Within SevenNet-l3i5 (machine-learned potential), a sheet of Sn₂PbGe₃Se₆ is found to have an E_mix (reference: SnGeSe₂ and PbGeSe₂ sheets of the same type) of -1.676 meV per atom.